First-principles data

r²SCAN+U shifted to the HSE06 gap gives FeInCrF6 (C2, #5) a threshold energy for direct absorption of 1 per micrometer of 3.94 eV, a calculated E_onset − E_g of 0.75 eV, a threshold energy for direct absorption of 10 per micrometer of 4.10 eV, a direct contribution to the absorption coefficient at 589 nm of 0.00 per μm and an ideal solar cell efficiency η (thickness L = 0.5 μm, direct absorption) of 0.0 %.
DFT (r2SCAN) predicts that Sc2AuAl3 (Pmm2, #25) has a density of electronic states at ε_F of 0.56 per eV per atom.